Simulation summary

| Crystal | Space group | Method | Result |
|---|---|---|---|
| hexagonal KLiBeF4 | #173 | r²SCAN | crystallographic density Dx 2.32 g/cc; ΔE vs. competing phases -6 meV per atom; cohesive energy per atom 4.72 eV atom⁻¹ |
| Ti6InBi | Pm-3 | GGA-PBE | crystallographic density Dx 6.87 g/cc; ΔE vs. competing phases 3 meV per atom; cohesive energy per atom 4.69 eV atom⁻¹; total density of states (TDOS) at EF 1.59 per eV per atom |
| tetragonal CeIr4B4 | #86 | GGA-PBE | crystallographic density Dx 13.44 g/cc; ΔE vs. competing phases -49 meV per atom; cohesive energy per atom 7.08 eV atom⁻¹; total density of states (TDOS) at EF 0.78 per eV per atom |
| orthorhombic BaAu2SnSe4 | #23 | r²SCAN | crystallographic density Dx 6.73 g/cc; cohesive energy per atom 3.61 eV atom⁻¹ |
| tetragonal GaCrWO6 | #113 | r2SCAN+U | crystallographic density Dx 7.14 g/cc; ΔE vs. competing phases 17 meV per atom |
| BiCoAsO6 | C2 | r²SCAN | crystallographic density Dx 7.04 g/cc; ΔE vs. competing phases 25 meV per atom; cohesive energy per atom 4.29 eV atom⁻¹ |
| cubic ordered Zr3Sn0.5Si0.5 | #200 | r²SCAN | crystallographic density Dx 6.78 g/cc; cohesive energy per atom 5.62 eV atom⁻¹; total density of states (TDOS) at EF 1.06 per eV per atom |
| orthorhombic SnIrS | #29 | r2SCAN+rVV10 | crystallographic density Dx 10.23 g/cc; cohesive energy per atom 5.09 eV atom⁻¹; total density of states (TDOS) at EF 0.48 per eV per atom |